Task: estimate the DFT-r2SCAN result for HfRuRh2In2 (space group P4/nmm).
Answer: mass density 11.99 g/cm3, formation energy with respect to competing phases -3 meV atom⁻¹, atomisation energy per atom 5.39 eV atom⁻¹ and electronic density of states at the Fermi level N(E_F) 0.30 per eV per atom